{"formula": "monoclinic zirconium oxide", "sg": "#14", "case": "tantalum on the zirconium site complexed with strontium on the zirconium site, charge 0, spin 1/2, about C1 symmetry, nucleus: Zr with 7 O at 1.98 to 2.47 Å, 2.1 Å from the atom with the most spin", "xc": "HSE", "remark": "this charge is never the stable one; the isotropic part is numerically unsure by about 3 MHz; the isotropic part lacks core polarization", "A(⁹¹Zr) principal value (smallest in magnitude) [MHz]": 14.1, "zirconium-91 principal hyperfine coupling (intermediate in magnitude) [MHz]": 16.2, "⁹¹Zr hyperfine interaction tensor eigenvalue of greatest magnitude [MHz]": 17.6}